Computed values

According to r2SCAN+U, CrP4O11 (P-1) has a mean Bader charge on chromium atoms of 1.62 e, a mean Bader charge on phosphorus atoms of 3.88 e and a mean Bader charge on oxygen atoms of -1.56 e.
At the r2SCAN+rVV10 level, Cs3SbCl7 (P4/mbm) shows a mean Bader charge on cesium atoms of 0.88 e, a mean Bader charge on antimony atoms of 1.96 e and a mean Bader charge on chlorine atoms of -0.66 e.
At the r2SCAN+U level, FeTiSbO6 (P-31c) shows a mean Bader charge on iron atoms of 2.02 e, a mean Bader charge on titanium atoms of 2.39 e, a mean Bader charge on antimony atoms of 3.06 e and a mean Bader charge on oxygen atoms of -1.25 e.
At the r2SCAN meta-GGA level, DyFe2Ge2 (I4/mmm) shows a mean Bader charge on dysprosium atoms of 1.58 e, a mean Bader charge on iron atoms of 0.17 e and a mean Bader charge on germanium atoms of -0.96 e.